DFT results

model SiOCH: methylated a-SiO<sub>2</sub>, 2.8 Si-CH<sub>3</sub> nm⁻², 1.4 OH nm⁻², bis(1-dimethylamino-2-propoxo)nickel adsorbed, 1.45 nm² periodic slab, gas held at 10 Pa by transition-state theory on ωB97M-V//r2SCAN+rVV10 (remark: not checked against measurements; one patch of a glass that a learned potential made; the slab may have a lower form) -> log10 of the equilibrium fractional coverage by the intact molecule, ignoring reactions (250 °C) -2.2
amorphous HfO2 with 6.7 OH per nm², H2O adsorbed on a full inhibitor layer of isopropanol (bound by iPrOH + OH* → C3H7O* + H2O; 5.0 per nm²), 1.19 nm² cell, gas at 10 Pa by transition-state theory on ωB97M-V//r2SCAN+rVV10 (remark: r2SCAN+rVV10 missed its lab check on layers' densities and losses; one patch of a glass that a learned potential made) -> log10 of the equilibrium fractional coverage by the intact molecule, ignoring reactions (250 °C) -5.2
bare (0001) face of ruthenium, bis(cyclopentadienyl)dimethylhafnium adsorbed on a full inhibitor layer of butanethiol (bound by BuSH → C4H9S* + ½ H2; 5.7 per nm²), 1.57 nm² periodic slab, gas held at 10 Pa by transition-state theory on r2SCAN+rVV10 (remark: not checked against measurements; with estimated vibrations) -> log10 of the equilibrium fractional coverage by the intact molecule, ignoring reactions (250 °C) -9.4
wurtzite CoO(0001) with 5.7 bridging OH per nm² (a model of native cobalt oxide), HfCl4 adsorbed on a full inhibitor layer of (dimethylamino)trimethylsilane (bound by SiMe3(NMe2) + H* → SiC3H9* + C2H7N; 2.8 per nm²), 1.40 nm² periodic slab, gas held at 10 Pa by transition-state theory on HSE06-D3(BJ)//r2SCAN+rVV10 (remark: not checked against measurements; with estimated vibrations) -> log10 of the equilibrium fractional coverage by the intact molecule, ignoring reactions (250 °C) -9.2
W(110), with half a layer of O in threefold hollows (2×1), HfCl4 adsorbed on a full inhibitor layer of (dimethylamino)trimethylsilane (bound by SiMe3(NMe2) → SiC3H9* + C2H6N*; 1.2 per nm²), 1.70 nm² cell, gas at 10 Pa by transition-state theory on rev-vdW-DF2//r2SCAN+rVV10 (remark: not checked against measurements; with estimated vibrations) -> log10 of the equilibrium fractional coverage by the intact molecule, ignoring reactions (250 °C) -0.8
bare Cu(111), bis(cyclopentadienyl)dimethylhafnium adsorbed on a full inhibitor layer of pyridine (bound by pyridine → C5H4N* + ½ H2; 4.7 per nm²), less one molecule per cell,, 1.48 nm² cell, gas at 10 Pa by transition-state theory on optB88-vdW//r2SCAN+rVV10 (remark: not checked against measurements; with estimated vibrations) -> log10 of the equilibrium fractional coverage by the intact molecule, ignoring reactions (250 °C) -6.2
amorphous Al<sub>2</sub>O<sub>3</sub> with 7.2 OH/nm², diethylzinc adsorbed on a full inhibitor layer of (dimethylamino)trimethylsilane (bound by SiMe3(NMe2) + H* → SiC3H9* + C2H7N; 2.7 per nm²), 1.11 nm² periodic slab, gas held at 10 Pa by transition-state theory on r2SCAN+rVV10 (remark: not checked against measurements; one patch of a glass that a learned potential made; the slab has a lower form; with estimated vibrations) -> log10 of the equilibrium fractional coverage by the intact molecule, ignoring reactions (250 °C) -6.6
amorphous MoO<sub>3</sub> with 4.1 × 10¹⁴ OH/cm² (model of Mo native oxide), bis(cyclopentadienyl)ruthenium adsorbed, 1.46 nm² periodic slab, gas held at 10 Pa by transition-state theory on r2SCAN+rVV10 (remark: not checked against measurements; a structure isn't fully relaxed; an electron probably moves on adsorption; one patch of a glass that a learned potential made; the adsorbed molecule is an ion) -> log10 of the equilibrium fractional coverage by the intact molecule, ignoring reactions (250 °C) -2.2
pristine TiN(100), dimethylbis(methylcyclopentadienyl)hafnium adsorbed, 1.78 nm² periodic slab, gas held at 10 Pa by transition-state theory on rev-vdW-DF2//r2SCAN+rVV10 (remark: not checked against measurements) -> log10 of the equilibrium fractional coverage by the intact molecule, ignoring reactions (250 °C) -5.5
(110)-oriented silicon terminated with one hydrogen per topmost surface atom, Mo(CO)6 adsorbed, 1.25 nm² periodic slab, gas held at 10 Pa by transition-state theory on ωB97M-V//r2SCAN+rVV10 (remark: not checked against measurements) -> log10 of the equilibrium fractional coverage by the intact molecule, ignoring reactions (250 °C) -9.6
bare (111) face of rhodium, tetrakis(dimethylamido)hafnium adsorbed on a full inhibitor layer of (dimethylamino)trimethylsilane (bound by SiMe3(NMe2) → SiC5H14N* + ½ H2; 2.0 per nm²), 0.99 nm² periodic slab, gas held at 10 Pa by transition-state theory on rev-vdW-DF2//r2SCAN+rVV10 (remark: not checked against measurements; its electronic state is in doubt; r2SCAN+rVV10's magnetism here may be an artefact; with estimated vibrations) -> log10 of the equilibrium fractional coverage by the intact molecule, ignoring reactions (250 °C) -7.8
AlN(0001), with NH2 on three in four of the top Al atoms and NH3 on the rest, carrying the product of N-H* + RuCp2 → N-Ru(C5H5)* + CpH, H2 adsorbed, 1.00 nm² periodic slab, gas held at 10 Pa by transition-state theory on rev-vdW-DF2//r2SCAN+rVV10 (remark: not checked against measurements; the polar slab has an unscreened field; the reference surface relaxed to a lower form) -> log10 of the equilibrium fractional coverage by the intact molecule, ignoring reactions (250 °C) -7.5
bare (110) face of molybdenum, MoCl5 adsorbed on a full inhibitor layer of butyltrihydroxysilane (bound by Si(nBu)(OH)3 → SiC4H11O3* + ½ H2; 5.2 per nm²), 1.54 nm² periodic slab, gas held at 10 Pa by transition-state theory on optB88-vdW//r2SCAN+rVV10 (remark: not checked against measurements; each molecule is taken to wait as the bound ion; the adsorbed precursor is ionized, so this holds only at about one per cell; the reference layer relaxed to a lower form; with estimated vibrations) -> log10 of the equilibrium fractional coverage by the intact molecule, ignoring reactions (400 °C) -1.5
Cl-terminated Si<sub>0.5</sub>Ge<sub>0.5</sub>(100)-(2×1) (one Cl per dimer atom), Si3H8 adsorbed, 1.22 nm² periodic slab, gas held at 10 Pa by transition-state theory on ωB97M-V//r2SCAN+rVV10 (remark: not checked against measurements; one random arrangement of the alloy) -> log10 of the equilibrium fractional coverage by the intact molecule, ignoring reactions (250 °C) -9.1